With r²SCAN, we obtain for a zirconium–oxygen defect pair (Zr_{Si}–O_{i}) in α-quartz silicon dioxide (P3_221) (net spin 1 μB at charge -1 and 0 μB at charge -2, in a metastable form at charge -1) (remark: other motions may carry the capture; such barriers missed their lab check, and real ones can be far lower) a hole capture barrier from Marcus theory (initial charge state -2) of 0.39 eV.